Calculations on the reaction AsH2C(CH3)3(g) + Cl* → AsHC(CH3)3* + HCl(g) (exchange with a surface group; the molecule's H atom bonds to the surface group's Cl atom, and the rest of the molecule stays on the surface) at a surface Ga atom on otherwise clean GaSb(110) surface (H on an adjacent Sb, 1.58 nm² surface cell) with r2SCAN+rVV10 yield a qB(reacting Cl, TS) of -0.36 e, a qB(reacting As, TS) of 0.22 e and a qB(reacting H, TS) of 0.33 e. Calculations on the reaction WCl5 → WCl4* + Cl* (dissociative adsorption) on pristine W(110) surface (surface cell area 1.13 nm²) with r2SCAN+rVV10 yield a qB(reacting Cl, TS) of -0.61 e.